Simulation summary

We ran hybrid DFT (HSE06) on KZrO3 (C2/m) and found that its VRH shear modulus G is 45.35 GPa, its VRH Young's modulus is 119.3 GPa, its polycrystalline Poisson's ratio ν (Hill average) is 0.316, its polycrystalline P-wave velocity is 6.409 km/s, its transverse acoustic velocity vT in polycrystalline form is 3.327 km/s and its θD from the mean sound velocity is 455.1 K. When monoclinic CdBiS2Cl (No. 12) is calculated with PET-OMAD-S (machine-learned potential), the VRH shear modulus G is 20.70 GPa, the VRH Young's modulus is 53.49 GPa, the polycrystalline Poisson's ratio ν (Hill average) is 0.292, the polycrystalline P-wave velocity is 3.426 km/s, the transverse acoustic velocity vT in polycrystalline form is 1.856 km/s and the θD from the mean sound velocity is 216.0 K. When monoclinic Nb-V-Mo-Al compound Nb3VMo2Al2 (No. 5) is calculated with PET-OMAD-S (machine-learned potential), the VRH shear modulus G is 72.87 GPa, the VRH Young's modulus is 190.8 GPa, the maximum phonon frequency at Γ (simulation cell) is 326.3 cm⁻¹, the ΔH_mix relative to V2MoAl (Ama2) and Nb2MoAl (Ama2) is 12.40 meV atom⁻¹, the polycrystalline Poisson's ratio ν (Hill average) is 0.309 and the polycrystalline P-wave velocity is 5.888 km/s. We ran SevenNet-l3i5 (machine-learned potential) on tetragonal Hf-Pt-Al-Ga compound Hf2Pt12AlGa (No. 139) and found that its VRH shear modulus G is 68.09 GPa, its VRH Young's modulus is 184.7 GPa, its maximum phonon frequency at Γ (simulation cell) is 194.7 cm⁻¹, its ΔH_mix relative to HfPt6Ga (P4/mmm) and HfPt6Al (P4/mmm) is 0.143 meV atom⁻¹, its polycrystalline Poisson's ratio ν (Hill average) is 0.356 and its polycrystalline P-wave velocity is 4.084 km/s. When La2Pd6Sn (P-3m1) is calculated with PET-OMAD-S (machine-learned potential), the VRH shear modulus G is 27.22 GPa, the VRH Young's modulus is 75.31 GPa, the elastic stiffness constant C11 is 171.6 GPa, the elastic stiffness constant C12 is 81.69 GPa, the elastic stiffness constant C13 is 81.81 GPa and the elastic stiffness constant C33 is 141.5 GPa. We ran rVV10 on rhombohedral CaS2O6 (No. 146) and found that its VRH shear modulus G is 5.81 GPa, its VRH Young's modulus is 15.13 GPa, its elastic stiffness constant C11 is 38.12 GPa, its elastic stiffness constant C12 is 18.29 GPa and its elastic stiffness constant C13 is -1.39 GPa. We ran PET-OMat-S (machine-learned potential) on tetragonal La-Ta-Ir compound LaTa2Ir2 (No. 139) and found that its VRH shear modulus G is 55.13 GPa, its VRH Young's modulus is 146.9 GPa, its elastic stiffness constant C11 is 244.6 GPa, its elastic stiffness constant C12 is 129.4 GPa, its elastic stiffness constant C13 is 95.04 GPa and its elastic stiffness constant C33 is 201.2 GPa. We ran SevenNet-l3i5 (machine-learned potential) on trigonal Cs4SeSO6 (No. 156) and found that its VRH shear modulus G is 4.57 GPa, its VRH Young's modulus is 12.65 GPa, its maximum phonon frequency at Γ (simulation cell) is 850.5 cm⁻¹, its ΔH_mix relative to Cs2SO3 (P-3m1) and Cs2SeO3 (P-3m1) is 5.185 meV atom⁻¹, its polycrystalline Poisson's ratio ν (Hill average) is 0.383 and its polycrystalline P-wave velocity is 2.441 km/s. We ran PET-OMAD-S+D3(BJ) (machine-learned potential) on AlIn5Sb6 (P31m) and found that its VRH shear modulus G is 19.39 GPa, its VRH Young's modulus is 51.21 GPa, its maximum phonon frequency at Γ (simulation cell) is 304.8 cm⁻¹, its ΔH_mix relative to InSb (P63mc) and AlSb (P63mc) is 1.020 meV atom⁻¹, its polycrystalline Poisson's ratio ν (Hill average) is 0.321 and its theoretical Vickers hardness (Hv, empirical model) is 2.928 GPa. We ran DFT-PBEsol on tetragonal Sc-Rh-Ag compound Sc5RhAg4 (No. 123) and found that its VRH shear modulus G is 32.38 GPa, its VRH Young's modulus is 87.82 GPa, its elastic stiffness constant C11 is 124.9 GPa, its elastic stiffness constant C12 is 93.49 GPa, its elastic stiffness constant C13 is 86.54 GPa and its elastic stiffness constant C33 is 131.0 GPa. When orthorhombic magnesium mercury sulfide (MgHg2S3) (No. 36) is calculated with PET-OMat-S (machine-learned potential), the VRH shear modulus G is 17.09 GPa, the VRH Young's modulus is 46.08 GPa, the polycrystalline Poisson's ratio ν (Hill average) is 0.348, the polycrystalline P-wave velocity is 3.608 km/s, the transverse acoustic velocity vT in polycrystalline form is 1.740 km/s and the θD from the mean sound velocity is 197.6 K. We ran MACE-MPA-0+D3(BJ) (machine-learned potential) on Hf4SeSTe6 (P3m1) and found that its VRH shear modulus G is 21.87 GPa, its VRH Young's modulus is 51.95 GPa, its maximum phonon frequency at Γ (simulation cell) is 246.7 cm⁻¹, its ΔH_mix relative to Hf2SeTe3 (P-3m1) and Hf2STe3 (P-3m1) is -2.770 meV atom⁻¹ and its polycrystalline Poisson's ratio ν (Hill average) is 0.188. We ran DFT-PBEsol on orthorhombic NaLi2Sc6Nb3N12 (No. 42) and found that its VRH shear modulus G is 115.1 GPa, its VRH Young's modulus is 280.0 GPa, its maximum phonon frequency at Γ (simulation cell) is 754.3 cm⁻¹, its ΔH_mix relative to LiSc2NbN4 (Fmm2) and NaSc2NbN4 (Fmm2) is -0.091 meV atom⁻¹, its polycrystalline Poisson's ratio ν (Hill average) is 0.217 and its polycrystalline P-wave velocity is 8.144 km/s. When trigonal calcium ruthenium oxide (CaRu2O6) (No. 162) is calculated with DFT-PBEsol, the VRH shear modulus G is 43.22 GPa, the VRH Young's modulus is 113.9 GPa, the elastic stiffness constant C11 is 229.4 GPa, the elastic stiffness constant C12 is 134.8 GPa, the elastic stiffness constant C13 is 64.32 GPa and the elastic stiffness constant C33 is 93.60 GPa. When cubic tungsten aluminum selenide (W4AlSe8) (No. 216) is calculated with PET-MAD-S 1.6 (machine-learned potential) (remark: doubtful: the cell is unstable against strain in DFT), the VRH shear modulus G is 48.29 GPa, the VRH Young's modulus is 123.8 GPa, the elastic stiffness constant C11 is 147.7 GPa, the elastic stiffness constant C12 is 67.58 GPa, the elastic stiffness constant C44 is 54.71 GPa and the polycrystalline Poisson's ratio ν (Hill average) is 0.281. We ran SevenNet-l3i5 (machine-learned potential) on rhombohedral lead tantalum vanadium oxide (PbTa2V2O11) (No. 166) and found that its VRH shear modulus G is 34.80 GPa, its VRH Young's modulus is 92.48 GPa, its elastic stiffness constant C11 is 162.1 GPa, its elastic stiffness constant C12 is 80.98 GPa, its elastic stiffness constant C13 is 57.91 GPa and its elastic stiffness constant C33 is 113.5 GPa. We ran PET-OMAD-S (machine-learned potential) on monoclinic KRbNbBr2I4 (No. 5) and found that its VRH shear modulus G is 5.25 GPa, its VRH Young's modulus is 13.79 GPa, its maximum phonon frequency at Γ (simulation cell) is 228.2 cm⁻¹, its ΔH_mix relative to Rb2NbBr2I4 (C2/m) and K2NbBr2I4 (C2/m) is 0.670 meV atom⁻¹, its polycrystalline Poisson's ratio ν (Hill average) is 0.312 and its polycrystalline P-wave velocity is 2.061 km/s. When monoclinic Zr3TiSi4O16 (No. 5) is calculated with rigid-ion Morse (force field), the VRH shear modulus G is 104.5 GPa, the VRH Young's modulus is 272.6 GPa, the maximum phonon frequency at Γ (simulation cell) is 939.6 cm⁻¹, the polycrystalline Poisson's ratio ν (Hill average) is 0.304, the polycrystalline P-wave velocity is 8.776 km/s and the transverse acoustic velocity vT in polycrystalline form is 4.653 km/s. We ran DFT (r2SCAN) on cubic cesium vanadium nitride (CsVN2) (No. 227) and found that its VRH shear modulus G is 49.68 GPa, its VRH Young's modulus is 130.4 GPa, its polycrystalline Poisson's ratio ν (Hill average) is 0.312, its polycrystalline P-wave velocity is 6.110 km/s, its transverse acoustic velocity vT in polycrystalline form is 3.194 km/s and its θD from the mean sound velocity is 405.4 K. We ran PET-MAD-S 1.6 (machine-learned potential) on tetragonal Ta-W-Mo compound Ta2WMo (No. 123) and found that its VRH shear modulus G is 64.89 GPa, its VRH Young's modulus is 174.1 GPa, its elastic stiffness constant C11 is 272.4 GPa, its elastic stiffness constant C12 is 136.8 GPa, its elastic stiffness constant C13 is 137.8 GPa and its elastic stiffness constant C33 is 273.8 GPa. We ran SOGGA11 on orthorhombic BeSiP2 (No. 31) and found that its VRH shear modulus G is 60.02 GPa, its VRH Young's modulus is 149.4 GPa, its polycrystalline Poisson's ratio ν (Hill average) is 0.244, its polycrystalline P-wave velocity is 8.445 km/s, its transverse acoustic velocity vT in polycrystalline form is 4.912 km/s and its θD from the mean sound velocity is 637.0 K. When cubic Y4P3Bi (No. 221) is calculated with PET-OMat-S (machine-learned potential), the VRH shear modulus G is 46.76 GPa, the VRH Young's modulus is 115.0 GPa, the elastic stiffness constant C11 is 169.2 GPa, the elastic stiffness constant C12 is 21.50 GPa, the elastic stiffness constant C44 is 34.13 GPa and the maximum phonon frequency at Γ (simulation cell) is 224.4 cm⁻¹. When tetragonal Mg-Y-Ag-Au compound Mg2Y2Ag3Au (No. 107) is calculated with MACE-MPA-0 (machine-learned potential), the VRH shear modulus G is 25.16 GPa, the VRH Young's modulus is 65.60 GPa, the maximum phonon frequency at Γ (simulation cell) is 197.8 cm⁻¹, the ΔH_mix relative to MgYAu2 (P4/mmm) and MgYAg2 (P4/mmm) is -6.366 meV atom⁻¹, the polycrystalline Poisson's ratio ν (Hill average) is 0.304 and the polycrystalline P-wave velocity is 3.500 km/s. We ran DFT-PBEsol on Ga4AlAs4Sb (R3m) and found that its VRH shear modulus G is 37.60 GPa, its VRH Young's modulus is 94.54 GPa, its elastic stiffness constant C11 is 120.2 GPa, its elastic stiffness constant C12 is 41.57 GPa, its elastic stiffness constant C13 is 32.19 GPa and its elastic stiffness constant C33 is 131.4 GPa. We ran PET-OMat-S (machine-learned potential) on triclinic Al2Ga2PAs2Sb (No. 1) and found that its VRH shear modulus G is 37.73 GPa, its VRH Young's modulus is 93.92 GPa, its maximum phonon frequency at Γ (simulation cell) is 385.1 cm⁻¹, its ΔH_mix relative to Ga4PAs2Sb (I-4) and Al4PAs2Sb (I-4) is 0.914 meV atom⁻¹, its polycrystalline Poisson's ratio ν (Hill average) is 0.245 and its theoretical Vickers hardness (Hv, empirical model) is 5.697 GPa. When La2Co3CuAs4 (P-4m2) is calculated with PET-OMat-S (machine-learned potential), the VRH shear modulus G is 56.00 GPa, the VRH Young's modulus is 144.0 GPa, the elastic stiffness constant C11 is 184.1 GPa, the elastic stiffness constant C12 is 64.42 GPa, the elastic stiffness constant C13 is 84.07 GPa and the elastic stiffness constant C33 is 174.2 GPa. When orthorhombic francium potassium bromide (Fr3KBr4) (No. 65) is calculated with hybrid DFT (HSE06), the VRH shear modulus G is 5.40 GPa, the VRH Young's modulus is 13.94 GPa, the polycrystalline Poisson's ratio ν (Hill average) is 0.291, the polycrystalline P-wave velocity is 2.047 km/s, the transverse acoustic velocity vT in polycrystalline form is 1.111 km/s and the θD from the mean sound velocity is 101.0 K. We ran SevenNet-0 (machine-learned potential) on orthorhombic Ir-Zn-Al-Ga compound Ir6Zn3AlGa2 (No. 65) and found that its VRH shear modulus G is 36.16 GPa, its VRH Young's modulus is 103.0 GPa, its maximum phonon frequency at Γ (simulation cell) is 303.9 cm⁻¹, its ΔH_mix relative to Ir2ZnAl (P4/mmm) and Ir2ZnGa (P4/mmm) is 2.899 meV atom⁻¹, its polycrystalline Poisson's ratio ν (Hill average) is 0.425 and its polycrystalline P-wave velocity is 4.321 km/s. We ran DFT (r2SCAN) on monoclinic Na6CrFeSi2C2O14 (No. 6) (remark: not the ground state) and found that its VRH shear modulus G is 29.34 GPa, its VRH Young's modulus is 78.43 GPa, its maximum local spin moment is 4.011 Bohr magnetons, its ΔH_mix relative to Na3CrSiCO7 (P21/m) and Na3FeSiCO7 (P21/m) is 0.741 meV atom⁻¹, its polycrystalline Poisson's ratio ν (Hill average) is 0.336 and its polycrystalline P-wave velocity is 6.234 km/s. When orthorhombic indium palladium bismuth antimonide (InPd4BiSb2) (No. 44) is calculated with PET-MAD-S 1.6 (machine-learned potential), the VRH shear modulus G is 18.90 GPa, the VRH Young's modulus is 53.19 GPa, the maximum phonon frequency at Γ (simulation cell) is 193.0 cm⁻¹, the ΔH_mix relative to InPd4Sb3 (Imm2) and InPd4Bi3 (Imm2) is 6.068 meV atom⁻¹, the polycrystalline Poisson's ratio ν (Hill average) is 0.407 and the polycrystalline P-wave velocity is 3.507 km/s. We ran DFT-PBEsol on Ba2HgAsBi (Cmc21) and found that its VRH shear modulus G is 17.81 GPa, its VRH Young's modulus is 45.71 GPa, its polycrystalline Poisson's ratio ν (Hill average) is 0.283, its polycrystalline P-wave velocity is 2.837 km/s, its transverse acoustic velocity vT in polycrystalline form is 1.560 km/s and its θD from the mean sound velocity is 159.1 K. We ran DFT-PBEsol on monoclinic In2GaAlP2As2 (No. 5) and found that its VRH shear modulus G is 36.40 GPa, its VRH Young's modulus is 92.88 GPa, its ΔH_mix relative to Ga3AlP2As2 (Fmm2) and In3AlP2As2 (Fmm2) is 2.063 meV atom⁻¹, its polycrystalline Poisson's ratio ν (Hill average) is 0.276, its theoretical Vickers hardness (Hv, empirical model) is 5.496 GPa and its polycrystalline P-wave velocity is 5.020 km/s.